DFT results

PBEsol run on Ge1 Sn1 (Pmna) finished: formation energy = 0.05 eV atom⁻¹
LDA run on Al1 As1 Ga1 Sb1 (R3m) (remark: doubtful: it includes the strain energy of another functional's geometry) finished: formation energy = -0.24 eV atom⁻¹
PBEsol run on Hf1 N2 Ti1 (P4/mmm) finished: formation energy = -1.86 eV atom⁻¹
PBE run on K2HgO2 (I4/mmm) (remark: doubtful: it includes the strain energy of another functional's geometry) finished: formation energy = -1.08 eV atom⁻¹
AM05 run on CsTl3Pb4Br12 (Pm) finished: formation energy = -1.12 eV atom⁻¹
MACE-MPA-0 (machine-learned potential) run on Co2 In9 K1 (P6/mmm) finished: formation energy = -0.06 eV atom⁻¹
r2SCAN+D3(BJ) run on 2H epsilon-GaSe, sheet, 1 layer (remark: doubtful: it includes the strain energy of another functional's geometry) finished: formation energy = -0.64 eV atom⁻¹
rVV10 run on Pt2 S3 Te1 (P-3m1) finished: formation energy = -0.41 eV atom⁻¹
PBEsol run on Y4BiSbS3 (P-6m2) finished: formation energy = -1.52 eV atom⁻¹
PBE run on Al1 As5 Ga5 Sb1 (P3m1) (remark: doubtful: it includes the strain energy of another functional's geometry) finished: formation energy = -0.31 eV atom⁻¹
PET-OMat-S (machine-learned potential) run on Nb2Mo2Se5S (Pm) finished: formation energy = -0.67 eV atom⁻¹
revPBE run on Mo1 O3 S1 W1, sheet finished: formation energy = -1.54 eV atom⁻¹
r²SCAN run on Bi2 O1 S2, sheet finished: formation energy = -0.66 eV atom⁻¹
r²SCAN run on Cr1 Cs1 F4 (P-62m) (remark: doubtful: it includes the strain energy of another functional's geometry) finished: formation energy = -3.15 eV atom⁻¹
PBE+D3(BJ) run on WSeTe (R3m) finished: formation energy = -0.29 eV atom⁻¹
LDA run on S2 Ta1 Te2 W1 (Cm) (remark: doubtful: it includes the strain energy of another functional's geometry) finished: formation energy = -0.62 eV atom⁻¹
PBEsol run on V5CrSi2 (P-4m2) finished: formation energy = -0.52 eV atom⁻¹
PET-OMat-S (machine-learned potential) run on Ag1 Al1 (P-6m2) finished: formation energy = -0.06 eV atom⁻¹
MACE-MPA-0 (machine-learned potential) run on monoclinic Nb6C5 finished: formation energy = -0.61 eV atom⁻¹
PET-OMAD-S (machine-learned potential) run on Mo1 S4 W1 (Cm), sheet, 1 layer (remark: doubtful: it includes the strain energy of another functional's geometry) finished: formation energy = -0.93 eV atom⁻¹
PBEsol run on In1 N3 Sc2 (C2/m) finished: formation energy = -1.31 eV atom⁻¹
PET-MAD-S 1.6 (machine-learned potential) run on Ca2P (R-3m) finished: formation energy = -1.03 eV atom⁻¹
PBE run on Fe1 Sc1 Ta1 (Fmmm) (remark: doubtful: it includes the strain energy of another functional's geometry) finished: formation energy = -0.04 eV atom⁻¹
MACE-MPA-0 (machine-learned potential) run on Tl4Ga4SeSTe6 (Amm2) finished: formation energy = -0.44 eV atom⁻¹
PBE+D3(BJ) run on Mo1 Re1 S4 (Pmma) finished: formation energy = -0.71 eV atom⁻¹
MACE-MPA-0 (machine-learned potential) run on TiNiSi (P4/nmm) finished: formation energy = -0.80 eV atom⁻¹
PET-OMat-S (machine-learned potential) run on As1 Ga2 In1 P2 (Cc) finished: formation energy = -0.32 eV atom⁻¹
RPBE run on Ge1 O4 Si1 (P2_1/c) (remark: doubtful: it includes the strain energy of another functional's geometry) finished: formation energy = -1.88 eV atom⁻¹
PBEsol run on Ta3As2P (Cmcm) finished: formation energy = -0.65 eV atom⁻¹
PBEsol run on Ag1 Cu6 (C2/m) finished: formation energy = 0.05 eV atom⁻¹
PBE+D3(BJ) run on Lu1 S2 Se2 Ta1 (Pm) finished: formation energy = -1.26 eV atom⁻¹
PBEsol run on Al1 Ga1 Sb2 (C222) finished: formation energy = 0.03 eV atom⁻¹